Computed values

Task: estimate the TASK result for Ga on As's site near the interface of Al2O3 on As-terminated GaAs(001) (9.4 Å into the GaAs from interface 2, the lower As-terminated (001) face of GaAs against Al2O3, at a site bonded to 4 Ga) (remark: one site in one model; not converged with the cell's size; the same calculation in HSE06 missed its lab check).
Answer: U_eff (q = +1) 0.30 eV, U_eff (q = 0) 0.38 eV and U_eff (q = -1) 0.40 eV

Q: What does r²SCAN give for an O vacancy (charge 0) in amorphous In-Ga oxide (In:Ga = 1:1) (remark: not checked against measurements; a learned potential made the glass; with the core hole its sign may differ; some sites may ionize in a larger cell; some sites aren't minima in HSE06; some sites include a lasting rearrangement of the glass)?
A: The initial-state O 1s binding energy shift (averaged over O atoms within 4 Å of the defect, relative to the same atoms in the defect-free structure, mean of 32 sites) is 0.01 eV, the initial-state O 1s core-electron binding energy shift (ΔCEBE) from the same atoms in the defect-free host, averaged over O within 4 Å of the defect, minimum of 32 sites sampled is -0.12 eV, the defect-induced change in the average initial-state 1s binding energy of the same oxygen atoms within 4 Å of the defect (maximum across 32 sites) is 0.16 eV and the 1σ scatter of initial-state O 1s core-level binding-energy shifts over 32 sites, each averaged over the O within 4 Å of the defect, with respect to the same atoms in the defect-free structure is 0.07 eV.